Simulation summary

compound & symmetry & functional & result \\
\hline
Ba1 C2 O6 Pb1 & Pm, No. 6 & r2SCAN+rVV10 & calculated gap's slope with the logarithm of the volume -1.38 eV; gap's slope with pressure 34.4 meV per GPa; calculated least direct gap's slope with the logarithm of the volume -2.17 eV \\
Mn1 V3 Zr2 & R-3m, No. 166 & DFT (PBE) & formation energy -0.10 eV/atom \\